First-principles data

hybrid DFT (HSE06) predicts that an Au3 Sr1(11-20) slab (R-3m, #166) (film 4.7 angstroms in thickness) has an E_vac − E_F of 4.63 eV.
DFT (r2SCAN) predicts that silicon at the arsenic position in As1 In6 N2 P3 (Cm, #8) (1 out of 4) has a theoretical occupied-unoccupied gap of 0.000 eV.
hybrid DFT (HSE06) predicts that a Nb2 O8 Ta1 V1(010) slab (Imm2, #44) (film 3.4 angstroms in thickness) (remark: not the ground state) has a magnetization M of 0.17 μ_B/atom.
hybrid DFT (HSE06) gives As2 Ga7 Sb5 (Cm, #8) a theoretical occupied-unoccupied gap of 0.100 eV.
DFT-PBEsol gives platinum at the rhodium position (next to 1 As, 2 Rh and 5 Sn) in As1 Rh4 Sn3 (Pm, #6) (1 out of 16) a DOS within ~0.4 eV of E_F of 0.414 states/eV per atom.
hybrid DFT (HSE06) predicts that a nanosheet of Hf2 Pt1 Se3 Te3 has a theoretical largest energy gap near the Fermi level of 0.906 eV and a theoretical occupied-unoccupied gap of 0.906 eV.
rev-vdW-DF2 predicts that In1 Ir2 Nb2 (P4/mbm, #127) (remark: doubtful: it includes the strain energy of another functional's geometry) has a heat of formation of -0.36 eV atom⁻¹.
DFT (r2SCAN) gives a neutral Hf vacancy (site 2 of 2) in Hf3TiIr12 (P4/mmm) (32-atom cell) an average outward displacement of the defect's nearest neighbors of -0.096 angstrom and a largest displacement of a host atom of 0.192 angstrom.
MACE-MPA-0 (machine-learned potential) gives Hf1 O2 (Pbcn, #60) a heat of formation of -3.72 eV atom⁻¹. Experiment gives Hf1 O2 (phase not stated) a formation enthalpy of -1118 kJ/mol (298 K).
hybrid DFT (HSE06) gives an As4 Hg1 In4 Se1(11-20) slab (R3m, #160) (film 6.5 angstroms in thickness) an electron affinity χ of 4.20 eV.
r2SCAN+rVV10 gives zinc at the thallium position (next to 3 F and 3 O) in F3 O3 Te1 Tl3 (R3, #146) (1 out of 9) a net spin magnetic moment per cell of 1 Bohr magnetons and a highest spin magnetic moment among all atomic sites of 0.227 Bohr magnetons.
hybrid DFT (HSE06) gives the (001) surface of MoCoGe (Pnma) (10.4 Å film) a DOS within ~0.2 eV of E_F of 0.603 states/eV per atom.
DFT-PBEsol predicts that the (010) surface of LiCrGe2O6 (C2/c) (8.5 Å film) has an electron affinity χ of 4.25 eV.
hybrid DFT (HSE06) predicts that a neutral Nb vacancy (site 2 of 5) in TaNb14Sn (P4/mmm) (32-atom cell, from the pure elements) (remark: doubtful: it includes the strain energy of another functional's geometry) has an E_form of 2.40 eV.
DFT (r2SCAN) gives Al1 Co2 Zr2 (Immm, #71) a DOS within ~0.4 eV of E_F of 0.836 states/eV per atom.
DFT-PBEsol gives aluminum at the boron position in B2 Cu2 O6 Sr1 (I4/mcm, #140) (1 out of 8) (remark: not the ground state) a highest spin magnetic moment among all atomic sites of 0.616 Bohr magnetons.
optPBE-vdW gives a Ba3 Bi4 In2(010) slab (C2/m, #12) (film 9.8 angstroms in thickness) a DOS within ~0.2 eV of E_F of 0.424 states/eV per atom.
DFT (r2SCAN) predicts that the (100) surface of CaTi2WO8 (C2/m) (10.5 Å film) has an electron affinity χ of 4.94 eV.
MS0 gives Ba1 Cr1 O6 Se1 (C2, #5) a highest spin magnetic moment among all atomic sites of 1.911 Bohr magnetons.
HSEsol+SOC gives a Cu1 Sn4(100) slab (P4/nbm, #125) (film 9.4 angstroms in thickness) an E_vac − E_F of 4.42 eV.
hybrid DFT (HSE06) predicts that ZrTiAs2 (P-3m1) has a DOS within ~0.2 eV of E_F of 0.267 states/eV per atom.
DFT-PBEsol gives an Au1 K1 Se1(010) slab (Cmcm, #63) (film 8.1 angstroms in thickness) an ionization potential of 4.51 eV.
DFT (r2SCAN) gives Cd1 K1 Sn1 Te4 Tl1 (I222, #23) a direction-averaged hole mass m_h (harmonic mean) of 0.666 m_e.
DD-r2SCANH predicts that N2 S2 Sr5 (C2/m, #12) has a theoretical electronic band gap of 2.06 eV.
LAK gives In1 O4 W1 (Pmmm, #47) a theoretical electronic band gap of 0.00 eV.
DFT-PBEsol predicts that a neutral Cu-on-Mo antisite (next to 9 Al and 3 Cu) in Mo2CuAl9 (P312) (36-atom cell) has a DOS within ~0.4 eV of E_F of 0.345 states/eV per atom.
DFT (r2SCAN) gives rhenium at the aluminum position in Cr2AlC MAX phase (1 out of 8) (remark: doubtful: the cells may be in different spin or electronic states, so their differences needn't come from the stated change) a substitutional energy of -0.03 eV.
DFT (r2SCAN) gives Al2 As7 Ga2 In3 (I-4m2, #119) a cell parameter a of 4.135 angstrom and a lattice constant c of 41.15 angstrom.
DFT (LDA) gives gold at the nickel position (6-fold site) in Al1 Ni1 Zr1 (P-62m, #189) (dopant: Au, 11.1%) a DOS within ~0.4 eV of E_F of 0.579 states/eV per atom.
WC gives Ba1 In4 La1 Sr2 (I4/mmm, #139) (remark: doubtful: it includes the strain energy of another functional's geometry) a mixing enthalpy with respect to P4/mmm Sr3LaIn4 and P4/mmm Ba3LaIn4 of 1.448 meV atom⁻¹.
HSE12s predicts that a neutral hafnium vacancy defect (next to 4 S and 2 Se) in a sheet of Hf5 S8 Se2 (calculated in a cell of 30 atoms) (remark: doubtful: the cell, or its vacuum, may be too small for this result) has an E_vac − E_F of 7.07 eV.
DFT-PBEsol gives lead at the gallium position in Ag1 Ga1 Se4 Zn2 (I-42m, #121) (1 out of 4) a theoretical occupied-unoccupied gap of 0.000 eV and a theoretical largest energy gap near the Fermi level of 0.317 eV.